| formula | symmetry | case | method | result |
|---|---|---|---|---|
| Ba8AuIn2 | C2/m, monoclinic | - | r2SCAN meta-GGA | average DOS within approximately ±0.4 eV of the Fermi level 0.917 states/eV per atom |
| MnIr5Sn6 | P-62m, hexagonal | near pair | DFT-LDA | average DOS within approximately ±0.4 eV of the Fermi level 0.564 states/eV per atom; spin polarization near the Fermi level -19.90 %; total magnetization of the cell 6.269 μ_B; maximum spin magnetic moment on a single atom 3.236 μ_B |